First-principles data

With rev-vdW-DF2, we obtain for the band of the Si-H stretch of SiH3 bonded to Si (the higher in wavenumber of 2 such; one mode per cell) at the reacting site after the step SiH4(g) → SiH3* + H* (at an atom of a step's edge and the lower terrace's nearest (bare Si and bare C); with very narrow terraces) on otherwise H-covered 4H-SiC(000-1) with bilayer steps (simulation cell of 2.6 nm²) (remark: not checked against measurements; the product may have lower forms) an absolute IR intensity A per cell (E-field perpendicular to the surface) of 0.3 km/mol.
With DFT (r2SCAN), we obtain for the asymmetric 48.2° grain boundary (5 -7 1)/(-1 -1 1) (Σ15) in L12 Al3Li a largest interstitial void radius (void center to nearest nucleus) of 2.22 Å.
With PBEsol on r2SCAN+rVV10 geometries, we obtain for a freestanding (010)-oriented nonpolar Pbcn Hf₀.₅Zr₀.₅O₂ thin film with a thickness of 6 cation layers (indexed using lattice parameters 4.9, 5.7 and 5.2 Å, alternating planes of hafnium and zirconium, uptake of 1 H₂O per 26 Å² cell on each face) (remark: not checked against measurements; it may have no barrier to the lower form; only metastable) an energy with respect to the bulk monoclinic (P21/c) phase and isolated H₂O at 0 K of 290.9 meV per cation.
With rev-vdW-DF2, we obtain for RhCl(CO)₂* on H-precovered Rh(111), 11.9 H nm⁻² (A = 1.01 nm²) a net Bader charge of the adsorbate of -0.27 e, a ΔWF on adsorption of 0.19 eV and a highest harmonic vibrational frequency of the adsorbate of 2014 cm^-1.
With harmonic transition-state theory on rev-vdW-DF2, we obtain for CH₃N(CH₃)CHCHN(CH₃)CH₃* → CH₃N(CH₃)CHCN(CH₃)CH₃* + H* on Co(0001) (remark: this method missed its lab check on barriers) a log₁₀ of the forward rate constant kf (s⁻¹) at 200 °C of 10.2, a log₁₀ of the forward rate constant kf (s⁻¹) at 300 °C of 10.8, a log₁₀ of the forward rate constant kf (s⁻¹) at 400 °C of 11.2, a log10 of the reverse rate constant in s⁻¹ at 300 °C, per site at unit coverages of 6.9 and a log10 of the reaction probability per gas-surface collision at 300 °C of 0.0.
With r2SCAN-D4//ωB97X-D3(BJ), we obtain for the removal of one oxygen atom from an isolated RuOBr₂ molecule to leave RuBr₂ (remark: not checked against measurements; a ground state's spin is unsure) an energy required to break the bond at T = 0 K of 4.66 eV.
Calculations on wurtzite Al₀.₆₇Sc₀.₃₃N with 2.08% Zn on the cation sublattice and 2.08% O on the anion sublattice (zero external stress, random alloy modelled by one Al₃₁Sc₁₆ZnN₄₇O SQS) with DFT-PBEsol (remark: the same calculation in r2SCAN+rVV10 missed its lab check) yield a square of the thickness-mode electromechanical coupling factor kt of 27.9 %.
Calculations on Al(N(CH₃)₂)Br₂* → AlBr₂* + N(CH₃)₂* on Al₃Sc(111) (mixed Al/Sc termination) with RPBE//rev-vdW-DF2 yield an activation barrier relative to the adsorbed reactant of 0.88 eV and a transition-state energy relative to the gas-phase reactant of 0.08 eV.
With r2SCAN-D4/SMD//B3LYP-D4, we obtain for Si–N bond rupture upon H₃PO₄ attack on the silicon nitride model compound Si(NHSiH₃)₃-NH₂ in aqueous media (1 M etchant, 3 more waters treated explicitly, associative channel) (remark: this method missed its lab check) a G(product complex) − G(separated reactants) at 25 °C of -88.0 kJ mol⁻¹.
Calculations on a surface Mg atom (bonded to 5 O, and to Cl of the adsorbate; 0.1 Å above the adsorbate-free surface's top heavy atom; one of 3 alike) beside intact adsorbed BCl3 on pristine MgO (100) facet (adsorption density 0.71 nm⁻²) with PBEsol ΔSCF on r2SCAN+rVV10 geometries (remark: its lab check passed, but had no case like this; its calibration, in a metal, may not carry over; a bond of the surface opens) yield a Mg 2p3/2 core-electron binding energy (CEBE) from the adsorbate-free substrate's vacuum level on a scale anchored to one measured line of 53.91 eV.
Calculations on a free pair of neutral scandium and technetium atoms (head-on approach along the lowest potential curve found, at the stated c.m. energy) with scalar-relativistic ωB97M-V (remark: not checked against measurements) yield a distance of closest approach at 1 eV of 1.626 Å, a distance of closest approach at 3 eV of 1.546 Å, a distance of closest approach at 10 eV of 1.408 Å, a distance of closest approach at 30 eV of 1.236 Å, a distance of closest approach at 100 eV of 1.008 Å and a distance of closest approach at 300 eV of 0.801 Å.
Calculations on the reaction Si-O + HF → Si-F + H-O of one molecule with one Si-O bond in H-free amorphous silicon oxycarbide with 9 at.% C (Si₄₂C₁₀O₆₄ model) (at one 1.68 Å bond picked for a low product, with the attacked Si bonded to 3 O and 1 C, and the leaving O to 2 Si at an angle of 125° to the bond, with the molecule beside it, before it reacts) with r2SCAN+rVV10 (remark: the glass is a bond-switching model) yield a q_Bader(attacked Si) of 3.13 e, an AIM charge on the departing oxygen atom of -1.61 e, a Bader charge of the molecule-derived F of -0.78 e and a net atomic charge of the transferred H from Bader analysis of 0.74 e.